Compound  System  Functional  Remark  Peak retarding force on the leaving fragment [eV/Å]  Height gained by the departing fragment at the maximum pull-back force [Å]
HfO2(-111) (monoclinic, fluorinated, 18.3 F/nm²)  recoil ejection of HfF5 from the surface, kick along the outward normal to the group HfF5 as a whole with ligands that it shared with its neighbours, which has 3 Hf-O and 7 F-Hf bonds to the surface and whose Hf lies 1.78 Å below the highest atom, 1.31 nm² cell at 0 K, one trajectory after a recoil of 11.4 eV, the departing fragment being the kicked atoms with any ligands that hung on them, less any that have broken away  r2SCAN molecular dynamics  may be off, as the trajectory didn't conserve energy well  8.95  0.46